First-principles data

Ni2PdCu [P4/mmm] was studied in DFT (r2SCAN), where its unscreened free-carrier plasma energy ħω_p equals 6.43 eV, its localised surface plasmon Q factor (−ε1/ε2) for 633 nm light equals 0.63, its solar absorptance αs (opaque) equals 29 %, its daylight transmittance of a 10 nm film equals 26 %, its hyperbolic bandwidth equals 0.00 eV and its average interband dielectric loss factor ε″ over the 800–2500 nm band equals 39. Within DFT (r2SCAN), Ca3RhZn3 [C2/m] is found to have an unscreened free-carrier plasma energy ħω_p of 3.33 eV, a smallest principal Drude plasma energy ħω_p of 2.48 eV, an energy of the lowest plasmon mode of 10.88 eV, a localised surface plasmon Q factor (−ε1/ε2) for 633 nm light of 0.66, a solar absorptance αs (opaque) of 34 % and a daylight transmittance of a 10 nm film of 37 %.